{"formula": "one additional Zn atom in an amorphous SiO₂ network carrying one OH group per six Si atoms", "case": "E_F at midgap", "xc": "DD-PBE0 on r2SCAN geometries", "remark": "not checked against measurements; the glass is a bond-switching model; no lower charge was tried", "charge state with the lowest formation energy [e]": 2}
{"formula": "gaseous Ga(CH2SiMe3)Cl2⁻", "case": "doublet, anion of: dichloro(trimethylsilylmethyl)gallium", "xc": "ωB97X-D3(BJ)", "Ga(center)–C(ligand) distance [Å]": 2.016, "minimum center–ligand bond length r(Ga–Cl) [Å]": 2.284, "maximum centre-to-ligand Ga–Cl distance [Å]": 2.289, "minimum bond angle θ(C–Ga–Cl) [degrees]": 106, "widest C–Ga–Cl angle [degrees]": 110, "angle subtended at Ga by two Cl atoms [degrees]": 105}
{"formula": "gaseous SeH(OMe)", "case": "name: hydrido(methoxo)selenium", "xc": "binary-encounter-Bethe (BEB) theory on Hartree-Fock orbitals with an ωB97M-V threshold", "remark": "not checked against measurements", "total electron-impact ionization cross section at 10 eV [Å²]": 0.161, "total electron-impact ionization cross section at 12 eV [Å²]": 0.583, "total electron-impact ionization cross section at 15 eV [Å²]": 1.49, "total electron-impact ionization cross section at 20 eV [Å²]": 3.26, "total electron-impact ionization cross section at 30 eV [Å²]": 5.89, "total electron-impact ionization cross section at 50 eV [Å²]": 8.07}
{"formula": "a single Ru adatom on W(110) with Pd in a quarter of its top layer", "xc": "RPBE", "remark": "the same calculation in r2SCAN+rVV10 missed its lab check on metal adatoms; the added element's arrangement is assumed", "ΔE_ads from the free atom (negative = exothermic) [eV]": -6.082}
{"formula": "interstitial O in amorphous In-Ga oxide (In:Ga = 3:1)", "case": "at a site where it rests at charge 0 as a peroxide ion, with O bonded to In at 2.11 Å, In at 2.13 Å, and O bonded to In at 2.12 Å, Ga at 2.14 Å, Fermi level at the conduction band minimum, against ½O2", "xc": "HSE06 (relaxed in HSE06)", "remark": "a learned potential made the glass; not checked against measurements, and a related check on crystals missed; one site in one model", "defect formation energy, q = -1 [eV]": 0.97, "defect formation energy, q = -2 [eV]": -0.23}
{"formula": "amorphous In-Ga-Zn oxide (In:Ga:Zn = 2:1:1)", "case": "O atom (bonded to 3 In; 3.48 Å from the defect) at an O vacancy (charge 0; the missing O was bonded to 2 In, 1 Ga and 1 Zn; nearest metals Ga at 1.7 Å, In at 2.0 Å, In at 2.2 Å, Zn at 2.2 Å and Zn at 3.1 Å)", "xc": "DFT-r2SCAN", "remark": "not checked against measurements; a learned potential made the glass; it may ionize in a larger cell; with the core hole its sign may differ", "initial-state chemical shift of the O 1s binding energy from its mean in the defect-free film [eV]": -0.43, "O 1s BE shift (initial state only, same atom, defective minus pristine) [eV]": 0.01}
{"formula": "Ru(0001), with a quarter layer of O in hcp hollows (2×2)", "case": "C atom (bonded to 2 H and 2 C; one of 4 alike) of intact adsorbed HexSH, coverage 0.99 per nm²", "xc": "r2SCAN+rVV10", "bond length d(C-H) [Å]": 1.10, "r(C-C) [Å]": 1.52, "height h above the top non-H atom of the adsorbate-free slab [Å]": 2.7}
{"formula": "β-Si₃N₄", "case": "H–O defect pair (Hᵢ–Oᵢ), total magnetization (μB): 1 for q = 0, 0 for q = -1, metastable minimum for q = 0", "xc": "HISS", "remark": "one charge is never the lowest (negative U); this method missed its lab check", "(0/1−) defect level above the top of the valence band [eV]": 1.55, "(0/1−) defect level below the bottom of the conduction band [eV]": 5.07}
{"formula": "a-In–Ga–Zn–O with cation ratio In:Ga:Zn = 2:3:1", "case": "In atom (bonded to 5 O and 1 H; to 5 O without the defect; 2.17 Å from the defect) at an O vacancy holding two H (charge 0; as two H on metals; the missing O was bonded to 2 In, 1 Ga and 1 Zn; nearest metals In at 1.8 Å, Ga at 2.1 Å, Zn at 2.4 Å, In at 2.4 Å and In at 3.4 Å)", "xc": "LAK on r2SCAN geometries", "remark": "such values missed their lab check, which had only other elements; a learned potential made the glass; the sign means little, as η is near 1", "¹¹⁵In quadrupolar coupling constant C_Q [MHz]": -176}
{"formula": "AlH₃Cl(ads) → AlH₃(ads) + Cl(ads) on Al-terminated Al₃Ta(110)", "xc": "optB88-vdW//rev-vdW-DF2", "remark": "this method puts whole depositions too far uphill", "reaction energy with each species adsorbed separately [eV]": -0.08}
{"formula": "individual Ru atom on a free-standing 1H-WSe₂ monolayer in which O occupies one Se site of the upper Se plane", "xc": "RPBE on r2SCAN+rVV10 geometries", "remark": "the same calculation in r2SCAN+rVV10 missed its lab check", "ΔE_TS for atom permeation, referenced to the gas-phase atom [eV]": 0.15, "energy relative to an adatom on the pristine sheet at the transition state for passing through [eV]": 1.76}
{"formula": "Σ99(771)[11̄0] symmetric tilt CSL boundary in face-centred cubic Rh", "xc": "RPBE", "remark": "not checked against measurements; a lower structure may exist; may depend on the cell's size", "W_sep [J/m2]": 3.30}
{"formula": "F-loss channel forming In(NH₂)₂⁻ in DEA to gaseous InF(NH₂)₂", "xc": "PBE0-D3(BJ)//ωB97X-D3(BJ)", "remark": "not checked against measurements", "thermochemical threshold at 0 K [eV]": 3.03}
{"formula": "free-standing (101) slab of polar orthorhombic (Pca21) HfO₂ with 12 cation layers", "case": "polar along c, both faces bare", "xc": "r2SCAN on r2SCAN+rVV10 geometries", "remark": "not checked against measurements; includes the effect of the field from its faces' net charge; it may have no barrier to the lower form; only metastable", "surface excess energy per unit area relative to the parent crystal, averaged over both sides [J/m2]": 2.233, "total energy relative to the bulk m-phase (P21/c) [meV per cation]": 484.4}
{"formula": "La-doped HfO₂/SiO₂/Si(001)", "case": "Si atom (bonded to 2 O at 1.63 to 1.65 Å and 2 Si at 2.33 to 2.44 Å; 0.4 Å into the Si from the Si/SiO2 interface at the channel's lower face) in a stack", "xc": "PBEsol ΔSCF on HSE06 geometries", "remark": "atoms' shifts narrowly missed their lab check; one small model of the interface; the frozen core made Si's shifts 12% too large in test molecules", "Si 2p binding energy shift relative to the average inside the Si layer [eV]": 1.64, "initial-state (IS) term of the Si 2p core-level shift (CLS) with the mean line inside the Si taken as zero [eV]": 1.02, "total minus initial-state Si 2p core-level shift (both relative to the mean line inside the Si) [eV]": 0.62}
{"formula": "pair of neutral Ca and In atoms in vacuum", "case": "state: lowest found, energy reference: free atoms", "xc": "scalar-relativistic MP2", "remark": "not checked against measurements", "pair interaction energy at an interatomic distance of 2.2 Å [eV]": 2.269, "pair interaction energy at an interatomic distance of 2.4 Å [eV]": 1.048, "pair interaction energy at an interatomic distance of 2.6 Å [eV]": 0.489, "pair interaction energy at an interatomic distance of 2.8 Å [eV]": 0.143}
{"formula": "the gas-phase dissociative ionization e⁻ + C2H5Cl → C2H5 + Cl⁺ + 2 e⁻", "case": "parent molecule: chloroethane", "xc": "PBE0-D3(BJ)//ωB97X-D3(BJ)", "thermochemical threshold at 0 K [eV]": 16.51}
{"formula": "bare (110) face of molybdenum", "case": "reaction Ru(EtCp)2 → C14H17Ru* + H* (by C-H scission; Ru(EtCp)2 = bis(ethylcyclopentadienyl)ruthenium) at a full inhibitor layer of butanal (bound by butanal → C4H7O* + ½ H2; 5.9 per nm²), less one molecule per cell,, supercell area of 1.54 nm²", "xc": "r2SCAN+rVV10", "QTAIM charge of the reacting C atom at the transition state [e]": -0.23, "QTAIM charge of the reacting H atom at the transition state [e]": -0.26}
{"formula": "HfCl₄ adsorbed on GaN(0001) with 3/4 ML F (three F per four top Ga atoms)", "case": "adsorbed as the whole molecule, 0.95 per square nanometre", "xc": "HSE06-D3//r2SCAN+rVV10", "remark": "not checked against measurements; the slab has an unscreened polarization field; a bond of the surface opens", "adsorption energy E_ads (negative = exothermic) [eV]": -3.21}
{"formula": "the aqueous equilibrium [SnF2(OH)2(H2O)2] ⇌ [SnF2(OH)3(H2O)]⁻ + H⁺", "xc": "LC-ωPBE-D3(BJ)/SMD//B3LYP-D4 with no outer waters and a literature proton hydration energy", "remark": "the same calculation in ωB97M-V/SMD missed its lab check; the method's mean absolute error on like measurements is 4.1 log units", "ionisation constant pKa at 25 °C": 3.9}
{"formula": "(0001) surface of AlN, three quarters of its topmost aluminum atoms capped by NH₂ and the remainder by NH₃, after exchanging 3.0 NH₂ per square nanometer for fluorine", "case": "reaction NH2(surface) + HF(g) → F(surface) + NH3(g), cell area 1.00 nm²", "xc": "rev-vdW-DF2//r2SCAN+rVV10", "remark": "not checked against measurements; the polar slab has an unscreened field", "mean energy change of the reaction on going from zero to this coverage [eV]": -1.57, "average reaction energy from 1.0 per nm² to this coverage [eV]": -1.53}
{"formula": "InMe3 adsorbed on Si0.5Ge0.5(100)-(2×1), with one H on each dimer atom", "case": "coverage 0.82 per nm², reacted: split into InCH3 (on Ge) and 2 × CH3 (on Si), 2 In-C bonds opened", "xc": "ωB97M-V//r2SCAN+rVV10", "remark": "not checked against measurements; one random arrangement of the alloy; other products may be lower", "reactive adsorption energy from the gas (negative if exothermic) [eV]": -0.95}
{"formula": "first transition state in the aqueous cleavage of the Si-O bond of Si(OH)3-OSi(OH)3 (a cluster model of SiO2) by water (helped by F⁻)", "case": "3 further explicit waters, etchant at 1 mol/L, associative path; at this point: Si-O forms and H transfer", "xc": "ωB97M-V/SMD//B3LYP-D4", "Si-O Wiberg bond order (bond to the leaving group)": 0.65, "partial charge on the central Si from IAO population analysis [e]": 1.87, "intrinsic atomic orbital (IAO) charge of the departing oxygen [e]": -1.04, "Wiberg bond index of the forming Si–O bond": 0.47}
{"formula": "the reaction Hf(NH2)I* + H* → Hf(NH2)* + HI* on Hf/N-terminated HfN(100)", "xc": "harmonic transition-state theory on rev-vdW-DF2", "remark": "this method missed its lab check on barriers; the program warned about an electronic state; close to its periodic image, so may depend on the cell's size; freeing the products takes more than this barrier; probably too high; only an estimate, as no saddle converged; a reactant or product has no intact minimum", "log10(k_f/s⁻¹) at 200 °C, per site at unit coverages": -14.5, "log10(k_f/s⁻¹) at 300 °C, per site at unit coverages": -9.5, "log10(k_f/s⁻¹) at 400 °C, per site at unit coverages": -6.0}